## CsPd$_{2}$Bi$_{2}$ (I4/mmm)
r²SCAN+rVV10 results
formation enthalpy: -0.33 eV per atom

## RbIr$_{4}$P$_{3}$ (P4/mmm)
DFT (r2SCAN) results
formation enthalpy: -0.57 eV per atom

## Li$_{4}$TiGe$_{3}$B$_{4}$O$_{16}$ (P2)
DFT (r2SCAN) results
formation enthalpy: -2.40 eV per atom

## Be2F8Th (No. 119)
DFT (r2SCAN) results
formation enthalpy: -3.87 eV per atom